First-principles data

r2SCAN+rVV10 predicts that nonpolar orthorhombic Pbcn Hf0.5Zr0.5O2 co-doped with 6.25% Nb on the cation sublattice and 3.12% N on the anion sublattice (stress-free, one quasi-random Hf15Zr15Nb2O62N2 cell) has a mean Bader charge of Nb of 2.75 e, a mean Bader charge of Hf of 2.73 e, a mean Bader charge of Zr of 2.70 e, a mean Bader charge of O of -1.35 e and a mean Bader charge of N of -1.54 e.